When a sheet of Bi2Te3 is calculated with DFT (LDA), the IP is 5.56 eV. We ran DFT (LDA) on a 2D sheet of CdNi₂Br₆ (in-plane uniaxial ε = +2%, ⊥ shortest lattice translation, other dimensions kept constant) and found that its IP is 6.02 eV. When a 2D sheet of HfSSe is calculated with HSEsol, the IP is 6.31 eV. When a 2D sheet of antimony(III) selenide is calculated with HSE03, the IP is 5.50 eV. We ran rVV10 on a 2D sheet of SnSc₂Se₂Te₂ (remark: doubtful) and found that its IP is 5.17 eV. When a 2D sheet of Ge₂PBr (biaxial strain ε∥ = +2.4%) is calculated with DFT (PBEsol), the IP is 5.50 eV. We ran HSE06@PBE on a sheet of Pb2SSe (+1% uniaxial strain in its plane, at right angles to a shortest lattice vector) (remark: doubtful) and found that its IP is 4.73 eV. When a 2D sheet of molybdenum diselenide (biaxial strain ε∥ = -0.5%) is calculated with DFT (PBE), the IP is 5.30 eV. When a 2D sheet of germanium monoselenide is calculated with DFT (PBE), the IP is 4.21 eV. We ran DFT (r2SCAN) on a sheet of Bi2SeTe2 (remark: doubtful) and found that its IP is 6.18 eV. We ran DFT (PBE) on a 2D sheet of In₃GaSe₄ (+2.4% in-plane uniaxial strain perpendicular to the shortest lattice vector) (remark: doubtful) and found that its IP is 5.90 eV. We ran DFT (PBE) on a 2D sheet of Ge₂S₃Se (cell parameters taken from Sn₂S₃Se) (remark: doubtful) and found that its IP is 6.45 eV. When a 2D sheet of CdBi₂Te₄ (cell parameters taken from MnBi₂Te₄) is calculated with WC, the IP is 5.15 eV. When a 2D sheet of HfPtS₄ is calculated with HSE06@PBE, the IP is 6.58 eV. We ran DFT (PBEsol) on a 2D sheet of tungsten disulphide and found that its IP is 5.76 eV. When a 2D sheet of GeSb₂S₄ is calculated with DFT (PBEsol) (remark: doubtful), the IP is 6.23 eV.